Calculations on the MgCd₂Sn₂Se₅(112̄0) surface [R3m, rhombohedral] (8.1 Å thin film) with HSE06 hybrid DFT (remark: doubtful: it includes the strain energy of another functional's geometry) yield a surface energy per unit area of 0.23 J/m².
Calculations on the Pb₂SnSSe₂(100) surface [Imm2, orthorhombic] (8.4 Å thin film) with r2SCAN meta-GGA yield a surface energy per unit area of 0.22 J/m².
With HSE06 hybrid DFT, we obtain for the (110) surface of Mn4FePtNi4 [P4mm] (4.1 Å film) (remark: doubtful: it includes the strain energy of another functional's geometry) a surface energy per unit area of 1.68 J/m².
Calculations on the In₃Ga₂As₃Sb₂(010) surface [Imm2, orthorhombic] (4.3 Å thin film) with GGA-PBEsol yield a surface energy per unit area of 0.44 J/m².